Calculated properties

- triclinic ordered Hf₀.₅Ti₀.₅N in P1, neutral Ti monovacancy (V_Ti) (site 1 of 3), pure-element reservoirs, 24-atom supercell: r2SCAN meta-GGA (remark: doubtful: it includes the strain energy of another functional's geometry) formation enthalpy 2.3 eV
- monoclinic Ni₂Pt₂GeSi₃ in Pm, neutral Si monovacancy (V_Si) (next to 4 Ni, 2 Pt and 2 Si), pure-element reservoirs, 32-atom supercell: PW91 (remark: doubtful: it includes the strain energy of another functional's geometry) formation enthalpy 1.1 eV
- orthorhombic B₃NP₂ in Imm2, neutral P on the B site (P_B) (next to 2 N), pure-element reservoirs, 30-atom supercell: LAK (remark: doubtful: it includes the strain energy of another functional's geometry) formation enthalpy 2.5 eV
- triclinic AlGa₅P₆ in P1, neutral P on the Ga site (P_Ga) (site 5 of 5), pure-element reservoirs, 24-atom supercell: DFT (PBE) formation enthalpy 2.6 eV
- GaMo₂C MAX phase, neutral Mo monovacancy (V_Mo), pure-element reservoirs, 32-atom supercell: r2SCAN meta-GGA (remark: doubtful: it includes the strain energy of another functional's geometry) formation enthalpy 0.9 eV
- Hf4ZrN5 in Cm, neutral Hf vacancy (site 2 of 4), 30-atom cell, from the pure elements: DFT (PBEsol) formation enthalpy 3.3 eV
- Co3NiSi8 in Cmmm, neutral Ni-on-Co antisite (site 1 of 2), 24-atom cell, from the pure elements: PET-OMat-S (machine-learned potential) formation enthalpy 0.1 eV
- rhombohedral Al₄CuRu in R-3m, neutral Al on the Ru site (Al_Ru), pure-element reservoirs, 24-atom supercell: DFT-LDA (remark: doubtful: it includes the strain energy of another functional's geometry) formation enthalpy 1.2 eV
- HfTiGe2Te8 in Cm, neutral Ge vacancy (next to 3 Te and 1 Ti), 36-atom cell, from the pure elements: SevenNet-0 (machine-learned potential) (remark: doubtful: it includes the strain energy of another functional's geometry) formation enthalpy 0.5 eV
- orthorhombic Ni₂Sr₂SiGe in Pmm2, neutral Ni monovacancy (V_Ni) (next to 1 Ge and 2 Si), pure-element reservoirs, 24-atom supercell: DFT (PBEsol) formation enthalpy 1.1 eV
- rhombohedral ordered Ge₁.₅Si₁.₅C in R3m, neutral Si on the Ge site (Si_Ge) (next to 4 Si), pure-element reservoirs, 32-atom supercell: LAK (remark: doubtful: it includes the strain energy of another functional's geometry) formation enthalpy -0.5 eV
- 2H-tungsten diselenide in P6₃/mmc, neutral W monovacancy (V_W), in the tungsten-rich limit, using a cell of 24 atoms: rev-vdW-DF2 (remark: doubtful: it includes the strain energy of another functional's geometry) formation enthalpy 4.7 eV
- B3 zinc oxide, neutral F interstitial (Fᵢ), in the zinc-rich limit, using a cell of 32 atoms: SevenNet-l3i5+D3(BJ) (machine-learned potential) formation enthalpy -0.2 eV
- rhombohedral ZnHgSeTe in R3m, neutral Te on the Se site (Te_Se), pure-element reservoirs, 28-atom supercell: LAK (remark: doubtful: it includes the strain energy of another functional's geometry) formation enthalpy 0.6 eV
- hexagonal SnGaCu₆ in P-6m2, neutral H interstitial (Hᵢ), pure-element reservoirs, 24-atom supercell: vdW-DF-cx (remark: doubtful: it includes the strain energy of another functional's geometry) formation enthalpy 0.4 eV
- CaMg2 in P63/mmc, neutral Ca-on-Mg antisite (12-fold site), 36-atom cell, Mg-rich: DFT (PBEsol) formation enthalpy 0.8 eV